DFT (LDA) run on C1 N1 Nb1 Ta1 [No. 160] (remark: doubtful: it includes the strain energy of another functional's geometry) finished: ΔE relative to the R-3m ordered structure (25% unlike pairs) = -6.612 meV/atom